1. a-In–Ga–Zn–O with cation ratio In:Ga:Zn = 1:4:1, O atom (bonded to 1 In, 2 Ga and 1 Zn at 1.87 to 2.33 Å), quenched structure 8, no defects: LAK on r²SCAN geometries (remark: such values missed their lab check; a learned potential made the glass; the sign means little, as η is near 1) C_Q (e²qQ/h) of ¹⁷O -3.27 MHz
2. a-In–Ga–Zn–O with cation ratio In:Ga:Zn = 2:1:1, O atom (bonded to 1 Ga and 2 Zn; 3.57 Å from the defect) at interstitial H (charge -1; as a hydroxyl; nearest metals Zn at 2.4 Å, Zn at 2.4 Å, Ga at 2.8 Å, In at 2.9 Å and Ga at 3.0 Å): r²SCAN (remark: such values missed their lab check; a learned potential made the glass; it may ionize in a larger cell; metals trap two of the electrons, and in HSE06 such forms are almost never as stable as charge +1) C_Q (e²qQ/h) of ¹⁷O 3.95 MHz, EFG asymmetry parameter η 0.83
3. amorphous ternary oxide containing indium and gallium in a mole ratio of 1 to 2, O atom (bonded to 1 In and 2 Ga; 3.54 Å from the defect) at an O vacancy (charge 0; the missing O was bonded to 2 In and 1 Ga; nearest metals In at 1.8 Å, Ga at 1.8 Å, In at 2.5 Å, Ga at 3.6 Å and Ga at 3.6 Å): LAK on r²SCAN geometries (remark: such values missed their lab check; a learned potential made the glass) C_Q (e²qQ/h) of ¹⁷O 4.56 MHz
4. a-In–Ga–Zn–O with cation ratio In:Ga:Zn = 2:1:2, O atom (bonded to 2 Ga and 1 Zn; to 1 In, 2 Ga and 1 Zn without the defect; 3.30 Å from the defect) at interstitial H (charge -1; as a hydroxyl; nearest metals Zn at 2.3 Å, Zn at 2.4 Å, In at 2.4 Å, Zn at 2.5 Å and Ga at 3.3 Å): HSE06 on r²SCAN geometries (remark: such values missed their lab check; a learned potential made the glass; it may ionize in a larger cell; metals trap two of the electrons, and in HSE06 such forms are almost never as stable as charge +1) C_Q (e²qQ/h) of ¹⁷O 5.38 MHz
5. amorphous In-Zn oxide (In:Zn = 1:2), O atom (bonded to 2 In and 1 Zn; 2.87 Å from the defect) at interstitial H (charge -1; as H on metal; nearest metals Zn at 1.6 Å, In at 1.8 Å, Zn at 2.3 Å, Zn at 3.3 Å and In at 3.4 Å): r²SCAN (remark: such values missed their lab check; a learned potential made the glass; usually not the lowest form at this charge) C_Q (e²qQ/h) of ¹⁷O 4.99 MHz, EFG asymmetry parameter η 0.63
6. amorphous ternary oxide containing gallium and zinc in a mole ratio of 2 to 1, O atom (bonded to 1 Ga and 2 Zn; 2.72 Å from the defect) at an O vacancy holding one H (charge +1; as H on metal; the missing O was bonded to 2 Ga and 1 Zn; nearest metals Ga at 1.8 Å, Zn at 2.1 Å, Ga at 2.7 Å, Ga at 3.6 Å and Ga at 3.6 Å): HSE06 on r²SCAN geometries (remark: such values missed their lab check; a learned potential made the glass) C_Q (e²qQ/h) of ¹⁷O 5.57 MHz
7. a-In–Ga–Zn–O with cation ratio In:Ga:Zn = 2:1:3, O atom (bonded to 2 In and 2 Zn at 2.00 to 2.16 Å), quenched structure 7, no defects: r²SCAN with semicore states (remark: such values missed their lab check; a learned potential made the glass) C_Q (e²qQ/h) of ¹⁷O 2.93 MHz
8. amorphous In-Ga-Zn oxide (In:Ga:Zn = 3:1:1), O atom (bonded to 4 In; 3.61 Å from the defect) at an O vacancy (charge 0; the missing O was bonded to 3 In; nearest metals In at 1.7 Å, In at 1.9 Å, In at 2.0 Å, In at 3.6 Å and Zn at 3.7 Å): r²SCAN (remark: such values missed their lab check; a learned potential made the glass; the sign means little, as η is near 1) C_Q (e²qQ/h) of ¹⁷O 1.56 MHz, EFG asymmetry parameter η 1
9. a-In–Ga–Zn–O with cation ratio In:Ga:Zn = 1:2:1, O atom (bonded to 2 In, 1 Ga and 1 Zn; 3.73 Å from the defect) at interstitial H (charge -1; as a hydroxyl; nearest metals Ga at 2.3 Å, Ga at 2.3 Å, Zn at 2.8 Å, Zn at 3.0 Å and In at 3.0 Å): HSE06 on r²SCAN geometries (remark: such values missed their lab check; a learned potential made the glass; metals trap two of the electrons, and in HSE06 such forms are almost never as stable as charge +1; includes a lasting rearrangement of the glass) C_Q (e²qQ/h) of ¹⁷O -3.49 MHz
10. amorphous In-Zn oxide (In:Zn = 1:5), O atom (neighbours Zn at 1.94 Å (which has 4 O), Zn at 2.02 Å (4 O), In at 2.11 Å (5 O), In at 2.31 Å (5 O); 2.4 Å from the defect) at an O vacancy (charge +2; the missing O was bonded to 2 In and 2 Zn; nearest metals Zn at 2.3 Å, Zn at 2.4 Å, In at 2.4 Å, In at 2.7 Å and Zn at 2.9 Å): r²SCAN (remark: such values missed their lab check; a learned potential made the glass) C_Q (e²qQ/h) of ¹⁷O -1.76 MHz, EFG asymmetry parameter η 0.26
11. amorphous ternary oxide containing gallium and zinc in a mole ratio of 5 to 1, O atom (bonded to 2 Ga and 1 Zn; 3.22 Å from the defect) at interstitial H (charge +1; as a hydroxyl; nearest metals Ga at 2.3 Å, Ga at 2.8 Å, Ga at 2.9 Å, Zn at 2.9 Å and Ga at 3.1 Å): HSE06 on r²SCAN geometries (remark: such values missed their lab check; a learned potential made the glass) C_Q (e²qQ/h) of ¹⁷O 6.13 MHz
12. amorphous In-Zn oxide (In:Zn = 2:1), O atom (bonded to 1 In and 3 Zn; to 1 In and 2 Zn without the defect; 3.22 Å from the defect) at interstitial H (charge -1; as H on metal; nearest metals Zn at 1.6 Å, Zn at 1.8 Å, Zn at 2.9 Å, In at 2.9 Å and In at 3.1 Å): LAK on r²SCAN geometries (remark: such values missed their lab check; a learned potential made the glass; usually not the lowest form at this charge) C_Q (e²qQ/h) of ¹⁷O 2.08 MHz